{"compound": "monoclinic AuClI₂Rb₄", "space_group": "P2/m", "method": "r2SCAN+D3(BJ)-ATM+SOC", "theoretical direct gap E_g,dir [eV]": 3.632}
{"compound": "tetragonal Mg₂STe", "space_group": "I4̄2d", "method": "evGW0@r2SCAN", "theoretical direct gap E_g,dir [eV]": 4.169}
{"compound": "LiY2AuO2Te2", "space_group": "P-4m2", "method": "DFT-LDA", "m_h* (harmonic average over directions) [m_e]": 0.357}
{"compound": "rhombohedral CdMg₃O₄", "space_group": "R3̄m", "method": "DFT (r2SCAN)", "D_calc [g/cm3]": 5.067, "avg. NN distance r_NN [angstrom]": 2.141, "length of lattice vector a [angstrom]": 3.049, "length of lattice vector c [angstrom]": 30.45, "average nearest-neighbor distance at the 6-coordinate Cd site [angstrom]": 2.328}
{"compound": "cubic Co₃Ni", "space_group": "Pm3̄m", "method": "EAM (force field)", "cell volume per atom [Å^3/atom]": 11.1}
{"compound": "CsLuCdBr6", "space_group": "P312", "method": "hybrid DFT (HSE06)", "remark": "without LO-TO splitting", "highest-frequency Γ mode without LO–TO splitting [cm^-1]": 172}
{"compound": "tetragonal FeNb₂NiSn₂", "space_group": "I4̄2d", "method": "PET-OMat-S (machine-learned potential)", "cell volume per atom [Å^3/atom]": 17.9}
{"compound": "Mg4Bi6O13", "space_group": "Amm2", "method": "DFT (PBEsol)", "remark": "without LO-TO splitting", "highest-frequency Γ mode without LO–TO splitting [cm^-1]": 664}
{"compound": "Ta5W3", "space_group": "Cmmm", "method": "PET-MAD-S 1.6 (machine-learned potential)", "remark": "without LO-TO splitting", "highest-frequency Γ mode without LO–TO splitting [cm^-1]": 166}
{"compound": "monoclinic BLiO₂", "space_group": "C2/c", "observed": "BLiO2 (P21/c): formation enthalpy -1019.2 kJ/mol (298.15 K)", "method": "r2SCAN+D3(BJ)", "ΔH_f [eV/atom]": -2.48}
{"compound": "Ba2GaNbO6", "space_group": "Fm-3m", "system": "-1.5% biaxial strain in the (111) plane", "method": "DFT (PBEsol)", "remark": "without LO-TO splitting", "highest-frequency Γ mode without LO–TO splitting [cm^-1]": 791}
{"compound": "CsKRb2Mg4As4", "space_group": "I4mm", "method": "hybrid DFT (HSE06)", "theoretical bandgap energy [eV]": 1.76}
{"compound": "tetragonal AlCo₂W", "space_group": "P4/mmm", "method": "DFT (PBEsol)", "D(E) averaged from about 0.2 eV below to about 0.2 eV above E_F [states/eV per atom]": 0.455, "Fermi velocity averaged over the Fermi surface [10⁵ m/s]": 3.916, "modulus of rigidity (Hill average) [GPa]": 147.1, "Hill Young's modulus E_H [GPa]": 369.1, "second-order elastic constant C11 [GPa]": 471.2, "second-order elastic constant C12 [GPa]": 124.6}
{"compound": "monoclinic AsGaInSb", "space_group": "Pm", "method": "DFT (PBEsol)", "ΔH_f [eV/atom]": -0.13}
{"compound": "monoclinic Br₆HfIn₂", "space_group": "C2/m", "method": "DFT (PBEsol)", "cell volume per atom [Å^3/atom]": 31.2}
{"compound": "orthorhombic AcAg₂BS₄", "space_group": "I222", "method": "PET-OMat-S (machine-learned potential)", "modulus of rigidity (Hill average) [GPa]": 25.35, "Hill Young's modulus E_H [GPa]": 67.65, "Hill-averaged Poisson ratio": 0.334, "polycrystalline longitudinal elastic wave velocity v_l [km s⁻¹]": 4.136, "v_t (polycrystal) [km s⁻¹]": 2.064, "elastic Debye temperature θ_D [K]": 252.8}